| crystal | space group | system | functional | remark | result |
|---|---|---|---|---|---|
| AuCu4Co3Ru | Imm2 | - | r2SCAN meta-GGA | - | density of electronic states g(E) within roughly 0.4 eV on either side of the Fermi level 0.629 states/eV per atom; spin polarisation near the Fermi level -49.94 %; largest single-site spin moment (m_max) 2.043 Bohr magnetons |
| SnGeSe2S | P2_1 | - | DFT-LDA | doubtful: it includes the strain energy of another functional's geometry | enthalpy of formation -0.37 eV per atom |
| Sn2BaTe3 | P-1 | (010) slab, 14.0 Å film | DFT (PBEsol) | - | mean nearest-neighbor separation 3.000 Å; vertical distance between the film's topmost and bottommost nuclei 12.44 Å; minimum interatomic distance 2.744 Å |
| ordered NaIn0.5Ga0.5Se2 | I-4 | (100) slab, 16.8 Å film | HSE06 hybrid DFT | - | theoretical energy band gap 2.30 eV |